First-principles data

Compound  Space group  System  Method  Remark  Result
the gas-phase dissociative electron attachment e⁻ + SbO2Br → SbO2 + Br⁻  -  -  B2GP-PLYP-D3(BJ)//ωB97X-D3(BJ)  not checked against measurements  thermochemical threshold at 0 K -1.09 eV
0.5 ML O(3-fold hollow)/Mo(110)-(2×1)  -  C atom (bonded to 2 H, C and S) of intact adsorbed HexSH, adsorption density 0.89 nm⁻²  r2SCAN ΔSCF on r2SCAN+rVV10 geometries  its lab check passed, but had no case like this; at best metastable, as a reacted form is lower  C 1s core-level binding energy relative to EF (calibrated against one experimental peak) 285.15 eV
3-atom W nanocluster on NH2- and H-functionalized Si(100)-(2×1) (one of each per dimer, all NH2 along one edge of the row)  -  lowest-energy isomer located, incl. any surface reaction  rev-vdW-DF2  the same calculation in r2SCAN+rVV10 missed its lab check; an atom lies within the surface; it reacts with the surface, and a lower structure may well be missing  E_f/atom, referenced to the bulk metal 2.47 eV; energy released per atom on forming the adsorbed cluster from free gas-phase atoms (positive if exothermic) 6.27 eV
a-InGaZnO4 at a low density of 4.75 g/cm³  -  Zn atom (with a share of the trapped electrons; neighbours O at 1.96, 2.05 and 2.05 Å; nearest metal In at 2.70 Å; 3.64 Å from the defect) at interstitial H (charge -1; as a hydroxyl; nearest metals Zn at 2.5 Å, In at 2.9 Å, Ga at 3.3 Å, Ga at 3.4 Å and Zn at 3.6 Å)  LAK ΔSCF on r2SCAN geometries  not checked against measurements; a learned potential made the glass; it may ionize in a larger cell; metals trap two of the electrons, and in HSE06 such forms are almost never as stable as charge +1; without the cell's charged background, about 0.2 eV higher per unit of positive charge  ΔEB(Zn 2p) with respect to the pristine-film Zn average -0.28 eV
gas-phase dissociative electron attachment e⁻ + AlMe2(OH2) → AlMe(OH2)⁻ (as loosely held pieces) + CH3  -  -  ωB97M-V//ωB97X-D3(BJ)  not checked against measurements  thermochemical threshold at 0 K 2.11 eV
individual Cr atom on a substrate-free, vacancy-free h-BN single layer  -  -  r2SCAN+rVV10  this method missed its lab check  E_ads at the most favorable site, referenced to the isolated atom, positive for binding 0.26 eV; ETS (through-sheet penetration, free atom = 0) 5.78 eV; relative energy of the deepest site (zero: Cr atom in its bulk) 3.49 eV; transition-state energy for passing through the sheet, relative to bulk Cr 9.53 eV
amorphous indium gallium zinc oxide with an atomic ratio of In:Ga:Zn = 3:1:1  -  O atom (bonded to 3 In and 1 Zn; 3.53 Å from the defect) at an O vacancy holding one H (charge +1; as H on metal; the missing O was bonded to 3 In and 1 Ga; nearest metals Ga at 2.0 Å, In at 2.3 Å, In at 2.4 Å, In at 2.5 Å and In at 2.9 Å)  r2SCAN  not checked against measurements; a learned potential made the glass; without the cell's charged background, about 0.2 eV higher per unit of positive charge; with the core hole its sign may differ  O 1s binding energy shift without final-state effects, relative to the O average in the defect-free film 0.02 eV; initial-state O 1s core-level binding energy shift relative to the same atom in the defect-free structure 0.03 eV
BCl3 on clean Pd(111)  -  not dissociated, surface concentration 0.95E14 cm-2  r2SCAN+rVV10  this method missed its lab check  adsorption energy E_ads (negative = exothermic) -1.61 eV
amorphous Si3N4, surface groups: 4.3 NH2/nm² + 4.3 NH/nm²  -  reaction [C2H3O2]* + MoO2Cl2 → Cl* + [C2H3O2]MoO2Cl at a full inhibitor layer of acetic acid (bound by AcOH + NH2* → C2H3O2* + NH3; 4.3 per nm²), 1.16 nm² periodic slab, gas held at 10 Pa  transition-state theory on rev-vdW-DF2//r2SCAN+rVV10  not checked against measurements; from a constrained structure, not a true saddle; its edge-sharing tetrahedra may be unusually reactive; one patch of a glass that a learned potential made; the slab has a lower form; with estimated vibrations  log10(net TOF / s⁻¹) at 250 °C, without competing reactions -10.5; log10(net TOF / s⁻¹) at 400 °C, without competing reactions -8.2; log10(net TOF / s⁻¹) at 550 °C, without competing reactions -6.7
atomic Al adsorbed on Al/Ni-terminated NiAl(110) precovered with 3.2 I per nm²  -  in-plane cell area 0.94 nm²  RPBE//rev-vdW-DF2  the same calculation in rev-vdW-DF2 missed its lab check on clean surfaces  formation energy relative to Al(s) 0.32 eV; change in adsorbate binding energy from the clean surface (positive = weakened, negative = strengthened) -0.01 eV
WN  Pm-3m  Li on W's site  r2SCAN  -  Bader charge on Li 0.86 e; μ(Li) 0.0 Bohr magnetons; trace of the relaxation volume tensor -2.0 Å^3; minimum Li-N distance 2.08 Å
bare (001) face of TiSi2 in the C54 structure (Strukturbericht notation)  -  reaction MoO2Cl2 → MoO2Cl* + Cl* at a full inhibitor layer of ethanol (bound by EtOH → C2H5O* + H*; 5.1 per nm²), A = 1.57 nm² per cell  optB88-vdW//r2SCAN+rVV10  not checked against measurements; the slab has a lower form  E(adsorbed products) − E(separated reactants) -1.29 eV
CH3C(CH2)OH adsorbed on Ru(10-11)  -  -  rev-vdW-DF2  this method missed its lab check  E_ads (negative if bound) -1.75 eV; E_f [CH4(g)/H2O(g)/H2(g) reference] 1.60 eV
atomic H adsorbed on TiN(111), with a full layer of O in the places of the next N, and H on one O in three  -  1.08/nm² coverage  r2SCAN+rVV10  an idealized termination; at best metastable, as a reacted form is lower in r2SCAN+rVV10  shortest adsorbate–surface H–O distance 0.96 Å
isolated neutral Cs–Tl diatomic system  -  lowest state identified, spin-unrestricted SCF  scalar-relativistic Hartree-Fock  unlike r2SCAN's  net number of unpaired spins at a separation of 0.6 Å 2; net number of unpaired spins at a separation of 0.7 Å 6
interstitial N atom at the TiN(111)/Al3Sc(111) coincidence interface with Ti termination on the TiN side  -  solute coverage 1 atom per 0.87 nm², 1:4 coincidence cell, 0° rotation, TiN strained -3.4% and -3.4%  RPBE  the same calculation in r2SCAN missed its lab check; an idealized interface, with no sites tried inside the TiN; the conductor would break within itself first  Rice-Wang ΔW_sep per solute, solute retained on the cleaved Al3Sc surface (< 0 embrittling) 0.18 eV
zinc-blende aluminum antimonide  -  C substitutional on Al (C_Al), +1 charge state, 1 × 10²⁰ defects per cm³, at 300 K within the relaxation time approximation, excluding scattering by free carriers  PBEsol (partly with r2SCAN force constants) + T-matrix and Boltzmann transport  the same calculation in r2SCAN missed its lab check on dopants that give free carriers; the defect's scattering is probably a little low  phonon frequency at 50% cumulative lattice thermal conductivity 1.0 THz; phonon mean free path Λ corresponding to a normalized cumulative thermal conductivity of 50% 780 nm
gaseous WI6  -  name: tungsten hexaiodide  PBE0-D3(BJ)//ωB97X-D3(BJ)  not checked against measurements; the neutral has a lower form; probably a little low, as the bonds to iodine come out too short  EA (vertical) 3.94 eV
zinc oxide (ZnO)  P6_3mc  γ-line for a rigid shift of 1/3[-12-10] on the (10-10) plane, interlayer gap 1.85 Å at the cut, equibiaxial tensile strain of 2% within the slip plane  LDA on r2SCAN geometries  not checked against measurements  unstable SFE with out-of-plane relaxation only 1303 mJ/m²
amorphous indium gallium zinc oxide with an atomic ratio of In:Ga:Zn = 4:2:3  -  O atom (bonded to 2 In and 2 Zn; 3.82 Å from the defect) at interstitial H (charge +1; as a hydroxyl; nearest metals Zn at 2.4 Å, Zn at 2.5 Å, Ga at 2.6 Å, In at 2.7 Å and In at 2.8 Å)  r2SCAN  not checked against measurements; a learned potential made the glass; without the cell's charged background, about 0.2 eV higher per unit of positive charge; with the core hole its sign may differ  O 1s binding energy shift without final-state effects, relative to the O average in the defect-free film 0.31 eV; initial-state O 1s core-level binding energy shift relative to the same atom in the defect-free structure 0.08 eV
clean GaN(10-10), with one In atom in the nearest like top site that isn't bonded to the site  -  reaction NH3(g) → NH2* + H* (dissociative adsorption; NH2 goes to the Ga atom and H to the N atom) at two bonded surface atoms (bare Ga and bare N), 1.32 nm² cell  r2SCAN+rVV10  -  transition-state Bader charge of the reacting Ga atom 1.68 e; transition-state Bader charge of the reacting H atom 0.50 e
isolated neutral C–F diatomic system  -  lowest electronic state obtained, classical binary collision, repulsive part of the potential only, fluorine on carbon at rest, incident energy in the lab frame  scalar-relativistic r2SCAN  not checked against measurements  nuclear stopping cross-section Sn(E) at E = 258 eV 144 eV Å²; nuclear stopping cross-section Sn(E) at E = 775 eV 243 eV Å²; nuclear stopping cross-section Sn(E) at E = 2582 eV 316 eV Å²; nuclear stopping cross-section Sn(E) at E = 7745 eV 313 eV Å²
gas-phase reaction SiH(CH3)3 → Si(CH3)3 + H  -  -  CCSD(T)//PBE0-D3(BJ)  not checked against measurements  ΔrH(298 K) 394.9 kJ mol⁻¹
gaseous ReBr2⁻  -  quintet, anion of: rhenium dibromide  ωB97X-D3(BJ)  -  center-to-ligand Re-Br separation 2.455 Å; Br–Re–Br valence angle 180 deg
gaseous CuBr  -  -  PBE0-D3(BJ)  -  distance from the central Cu to the ligand Br atom 2.176 Å; intrinsic atomic orbital partial charge on the central copper 0.55 e; q_Bader(Cu), central atom 0.49 e
gaseous TiCl3(OSiMe3)  -  name: trichloro(trimethylsiloxo)titanium  ωB97M-V//ωB97X-D3(BJ)  -  cation relaxation energy (E_relaxed − E_neutral geometry) -1.02 eV; E(anion//anion) − E(anion//neutral) -0.73 eV
fluorinated monoclinic HfO2(-111), with 18.3 F per nm²  -  one impact of a neutral 25 eV H atom, incident along the normal, aimed at a point 0.1 Å from the highest Hf atom, on a line that passes 0.54 Å from F 1.8 Å above the top and 0.10 Å from Hf at the top, slab at 0 K  r2SCAN molecular dynamics  not checked against measurements; one trajectory, not a mean  final count N_broken of broken slab bonds 0.00
AlN(0001), with three F for every four top Al atoms  -  etch step *AlF2 + HCl(g) → *AlF2-Cl + H (on 1 N) (HCl splitting its H-Cl bond), surface area of 1.00 nm² per cell  rev-vdW-DF2//r2SCAN+rVV10  not checked against measurements; a higher saddle may lie on the way; a lower path may exist; other bonds change too; the polar slab has an unscreened field; the product isn't quite the equation's; the saddle covers only a later part of the step; the saddle covers only part of the step  transition-state energy relative to the final state, ETS − EFS 0.75 eV
gas-phase dissociative ionization e⁻ + AlCl(OEt) → Al(OEt)⁺ + Cl + 2 e⁻  -  -  CCSD(T)//ωB97X-D3(BJ)  not checked against measurements  thermochemical threshold at 0 K 11.59 eV
θ-alumina  C2/m  Al vacancy (V_Al), charge -1, spin 1, on the Al site with 4 O at a mean 1.77 Å, about C2h symmetry, nucleus: Al with 4 O at 1.73 to 1.80 Å, 3.2 Å from the atom with the most spin, mean of 2 alike  DD-PBE0 on HSE06 geometries  the isotropic part lacks core polarization  ²⁷Al isotropic hyperfine coupling constant -0.20 MHz; ²⁷Al dipolar hyperfine coupling b (A∥ = a_iso + 2b) 0.30 MHz
w-indium nitride  -  vanadium substitutional on In  HSE06  a further charge may be stable; this method missed its lab check  max. stable charge state q 2 e; q_min (lowest stable charge state) 0.00 e
Br_Rh in RhAl(110) (Al/Rh-terminated, site depth 2.3 Å)  -  -  rev-vdW-DF2  metastable, as the impurity lies over 1 eV lower away from the site  h_Br above the clean-surface top atomic plane -1.62 Å; off-center displacement of Br 0.64 Å; nearest-neighbor Br–Rh distance 2.62 Å; nearest-neighbor Br–Al distance 2.72 Å; Bader charge on Br -0.77 e; maximum host-atom displacement 0.58 Å